First-principles data

With GLLB-SC, we obtain for Cd3MgSe3Te [P3m1] (+1% uniaxial strain along [11-20]) an orientationally averaged effective hole mass (harmonic average) of 0.461 m_e.

With r²SCAN, we obtain for Cu$_3$GaN [Pm-3m, #221] (at 5 gigapascals) a cell parameter a of 3.893 angstrom, a ρ of 7.722 g cm⁻³, an average nearest-neighbour interatomic distance of 2.108 angstrom, a shortest N–X distance (X in the first shell) of 1.946 angstrom, a longest N–neighbour distance in the first coordination sphere of 1.946 angstrom and a relative volume variation of -3.392 %.

Calculations on WVSeTe$_3$ [P3m1, #156] (constrained to the WMoSeTe$_3$ lattice) with vdW-DF-cx (remark: doubtful) yield a density of states within about 0.2 eV of the Fermi energy of 0.285 states/eV per atom and a DOS spin polarization near E$_F$ of -42.12 %.

Calculations on ordered CdS$_{0.5}$Se$_{0.5}$ [P3m1, #156] (ε$_{biax}$ = +1.5% in the (0001) plane) with PBE+D4 yield a calculated E$_{gap}$ of 0.75 eV.

With GGA-PBE, we obtain for In2GaAlSb4 [P3m1] a ρ of 5.083 g cm⁻³, an average nearest-neighbour interatomic distance of 2.756 angstrom, a cell parameter a of 4.529 angstrom, a lattice parameter c of 14.96 angstrom and an avg. NN distance at the Sb site (4 neighbors) of 2.785 angstrom.

Calculations on defect chalcopyrite CdAl$_2$Te$_4$ (uniaxially strained by +2% along [100]) with PBEsol+D3(BJ) yield an average volume per atom of 30.2 Å³/atom.

Calculations on MnFeNi$_6$ [P4/mmm, #123] with GGA-PBE (remark: doubtful: it includes the strain energy of another functional's geometry) yield a formation energy per atom of -0.11 eV per atom.

With r²SCAN, we obtain for a sheet of Fe2SSe (+3% uniaxial strain along a shortest lattice vector, other dimensions held) (remark: doubtful: the k-mesh, or the interpolation on it, may be too coarse) an E$_{vac}$ − E$_F$ of 4.71 eV.

Calculations on Sr$_3$ZrTiO$_7$ [I4mm, #107] with GGA-PBEsol yield a cell parameter a of 4.027 angstrom, a lattice parameter c of 20.48 angstrom, a ρ of 5.138 g cm⁻³ and an average nearest-neighbour interatomic distance of 2.127 angstrom.

Calculations on LuGaSn [Imma, #74] (at 4.5 gigapascals) with WC yield a calculated E$_{gap}$ of 0.00 eV.

Experimentally, Bi2Se3 (R-3m) has a band gap of 0.27 eV (tetradymite, 298 K). With HSE06@PBE, we obtain for alpha-bismuth selenide a calculated E$_{gap}$ of 0.52 eV.

With MACE-MPA-0 (machine-learned potential), we obtain for Sr$_4$AgCuO$_8$ [C2/m, #12] (ε$_{biax}$ = -3% in the (001) plane) an average volume per atom of 13.8 Å³/atom.